Simulation summary

Formula & Symmetry & Case & Method & Remark & Result \\
\hline
ordered Mg$_{0.2}$Cd$_{0.6}$Hg$_{0.2}$O & Cm & - & vdW-DF-C09 & doubtful: it includes the strain energy of another functional's geometry & enthalpy of mixing ΔH$_{mix}$ from the I4/m end members MgCd$_4$O$_5$ and MgHg$_4$O$_5$ -2.758 meV atom⁻¹ \\
ordered SrTa$_{0.5}$Nb$_{0.5}$O$_3$ & Fm-3m & - & DFT-r2SCAN & doubtful: two programs disagree under PBEsol & optical reflectivity at a wavelength of 589 nm 41.97 %; index of refraction at 589 nm 0.364; extinction coefficient k at 589 nm 0.805; extinction coefficient k at 193 nm 0.861 \\
B1 zinc(II) oxide & - & neutral missing O atom (VO), Zn-rich environment, 32 atoms per supercell & mBEEF & doubtful: it includes the strain energy of another functional's geometry & E$_{form}$ 1.65 eV \\
IrSn$_2$ & Fm-3m & vanadium-for-Sn substitution, 1/16 substitution & DFT-HSE06 & - & electronic density of states near the Fermi level (within about 0.4 eV) 0.329 states/eV per atom \\
Au$_2$Ag$_7$Ga$_2$ & C2/m & (010) face, 8.0 Å thin film & DFT-r2SCAN & doubtful & electronic density of states near the Fermi level (within about 0.2 eV) 0.343 states/eV per atom \\
Ca$_4$ZnAl & P4/mmm & - & DFT-PBEsol & - & average volume per atom 29.4 Å³ per atom \\
MgCdCu$_3$Si & P6$_3$mc & - & PBEsol+D3(BJ) & doubtful: it includes the strain energy of another functional's geometry & formation enthalpy -0.18 eV per atom \\
epsilon-titanium monoxide & - & Ce-for-Ti substitution (CeTi) (6-fold site), doped with 11.1% cerium & DFT-r2SCAN & doubtful: the average over energy may be far from the value at the Fermi level itself, and can even change the other way & electronic density of states near the Fermi level (within about 0.4 eV) 0.461 states/eV per atom \\
BaCa$_3$Pd & I4mm & neutral antisite Ca on the Ba sublattice (CaBa), simulation box of 25 atoms & DFT-HSE06 & - & calculated energy gap between occupied and unoccupied states 0.000 eV \\
RbCuO & I4/mmm & Zn substituting for Cu, 1 in 12 & r²SCAN+D3(BJ)-ATM & - & energy of substitution 0.78 eV \\
HfCoSi & P4/nmm & (100) surface, 5.5 Å film & SevenNet-l3i5 (machine-learned potential) & - & E$_{surf}$ 2.07 J/m² \\
Ga$_3$NP$_2$ & Imm2 & (010) face, 5.5 Å thin film & DFT-PBEsol & - & calculated E$_g$^dir 0.569 eV \\
ZrTiAg & P4/nmm & (100) surface, 10.4 Å film & DFT-r2SCAN & - & E$_{vac}$ − E$_F$ 3.50 eV \\
NiO$_2$F & C222$_1$ & (110) face, 4.0 Å thin film & DFT-HSE06 & doubtful: it includes the strain energy of another functional's geometry & E$_{surf}$ -0.60 J/m² \\
Li6VSbO8 & P2 & - & SevenNet-l3i5 (machine-learned potential) & - & average volume per atom 9.4 Å³ per atom \\
InGaSe$_3$ & Cmc2$_1$ & - & PET-OMat-S+D3(BJ) (machine-learned potential) & - & lowest zone-centre optic mode frequency (negative when imaginary) 30.13 cm⁻¹ \\
RhAgTe4 & P2/m & - & DFT-r2SCAN & - & unit cell dimension a 5.297 Å; lattice constant b 4.087 Å; length of lattice vector c 7.516 Å \\
HfV$_2$B$_6$ & P6/mmm & (10-10) face, 9.1 Å thin film & DFT-r2SCAN & - & mean nearest-neighbor separation 1.932 Å; extent of the slab's atomic coordinates along the surface normal 7.680 Å; minimum interatomic distance 1.702 Å \\
post-perovskite calcium tin oxide & - & - & DFT-HSE06 & - & electron effective mass 0.34 m0 \\
ZrTiSi4 & Pmma & - & DFT-HSE06 & - & calculated VBM–CBM gap 0.00 eV \\
Pd$_6$SnSb$_2$ & P-62m & (10-10) face, 19.3 Å thin film & DFT-HSE06 & - & calculated VBM–CBM gap 0.00 eV \\
LaY$_5$As$_6$ & C2/m & - & SevenNet-0 (machine-learned potential) & - & average volume per atom 25.7 Å³ per atom \\
TaRu & P4/mmm & - & MS2 & - & electronic density of states near the Fermi level (within about 0.4 eV) 0.965 states/eV per atom \\
ZrTaNbN & P4/nmm & - & DFT-r2SCAN & - & electronic density of states near the Fermi level (within about 0.4 eV) 0.636 states/eV per atom; enthalpy of mixing ΔH$_{mix}$ from the P4/nmm end members ZrNb$_2$N and ZrTa$_2$N -1.551 meV atom⁻¹ \\